Computed values

Task: estimate the rev-vdW-DF2 result for bond scission in adsorbed WO(N(CH<sub>3</sub>)<sub>2</sub>) yielding the adsorbates WO and N(CH<sub>3</sub>)<sub>2</sub> on the W(110) facet.
Answer: r(W···N) of the scissile bond in the transition structure 3.00 Å, abs(ν<sub>imag</sub>) at the TS, rigid slab 203 cm-1, transition-state net Bader charge of the adsorbate -1.02 e and ΔZPE‡ (forward) -0.05 eV

Q: What does rev-vdW-DF2 give for the reaction W(CH3C(CH2)(CH3)N)* → W* + CH3C(CH2)(CH3)N* on Si-terminated tetragonal WSi2(112) (remark: the saddle has no imaginary mode on a rigid slab; the barrier may be too low, as DFT didn't follow the whole path; a much lower path may exist; an earlier saddle may be higher)?
A: The r(W···N) of the scissile bond in the transition structure is 2.80 Å, the transition-state net Bader charge of the adsorbate is -2.01 e and the ΔZPE‡ (forward) is -0.03 eV.